Computed values

Within r2SCAN, nickel monoaluminide (space group Pm-3m, no. 221) (in tension along [221], other stresses relaxed) (remark: not checked against measurements; approximate; only a few wavevectors were tested) is found to have a critical true stress σc (phonon instability occurs first) of 19.6 GPa and an engineering strain at which the crystal first becomes unstable in tension of 9.9 %. indium arsenide (space group F-43m, no. 216) (under a constant hydrostatic pressure of 4 GPa, in tension along [100], other stresses relaxed, stress and strain counted from the hydrostatic state) was studied in r2SCAN (remark: not checked against measurements; approximate; only a few wavevectors were tested), where its critical true stress σc (elastic instability occurs first) equals 14.8 GPa and its engineering strain at which the crystal first becomes unstable in tension equals 22.3 %. Within r2SCAN, rhodium (space group Fm-3m, no. 225) (in compression along [110], other stresses relaxed) (remark: not checked against measurements; approximate; only a few wavevectors were tested) is found to have a critical true stress σc (phonon instability occurs first) of 75.9 GPa and a nominal compressive strain at the onset of instability of 10.8 %. rhodium aluminide (space group Pm-3m, no. 221) (in shear on (110) along [001], other stresses relaxed) was studied in r2SCAN (remark: not checked against measurements; approximate; only a few wavevectors were tested), where its critical true stress σc (phonon instability occurs first) equals 17.1 GPa and its engineering shear strain γ at first instability equals 20.9 %. zirconium trialuminide (space group I4/mmm, no. 139) (D023 structure, in tension along [100], other stresses relaxed) was studied in r2SCAN (remark: not checked against measurements; approximate; only a few wavevectors were tested), where its critical true stress σc (phonon instability occurs first) equals 18.8 GPa and its engineering strain at which the crystal first becomes unstable in tension equals 12.3 %.